Calculated properties

According to r²SCAN on HSE06 geometries, the complex formed by niobium incorporated on the zirconium sublattice and fluorine in an interstitial position in m-zirconium dioxide (charge -1, spin 1/2, about C1 symmetry, nucleus: Zr with 7 O at 2.05 to 2.30 Å, 3.38 Å from the atom with the most spin) (remark: not checked against measurements) has a quadrupolar coupling constant of ⁹¹Zr of -33.9 MHz.
According to r²SCAN on HSE06 geometries, the complex formed by fluorine incorporated on the oxygen sublattice and zirconium incorporated on the yttrium sublattice in bixbyite yttria (charge +1, spin 1/2, on the Y site with 6 O at a mean 2.28 Å, about C1 symmetry, nucleus: Zr with 5 O at 2.06 to 2.25 Å, part of the defect and with the most spin) (remark: not checked against measurements) has a quadrupolar coupling constant of ⁹¹Zr of -81.8 MHz.